Computed values

Within a dielectric-dependent hybrid + spin-orbit coupling, CaHf0.5Sn0.5O3/LaGaO3 on SrTiO3(001) (remark: this method failed a lab check: barrier for electrons) is found to have an electron barrier from CaHf0.5Sn0.5O3 into LaGaO3 of -0.685 eV.
Within r2SCAN+rVV10 with HSE06 band edges, the RbH(110)/Bi2O2Te(103) heterojunction is found to have a hole barrier from RbH into Bi2O2Te of -1.87 eV.
a MoSe2(0001)/LuTaO4(010) junction was studied in r2SCAN+rVV10, where its work per unit area to separate the interface into two free surfaces equals 0.29 J/m^2, its closest atomic contact across the interface equals 3.11 Å and its interfacial dipole energy equals 0.04 eV.
the YSi/ZnTe(001) interface was studied in r2SCAN with HSE06 band edges (remark: this method failed a lab check: a barrier's change between two contacts on one III–V crystal; this method failed a lab check: a barrier's change between two nitrides or other such compounds on Si or Ge), where its electron Schottky barrier equals 0.67 eV and its hole Schottky barrier equals 1.29 eV.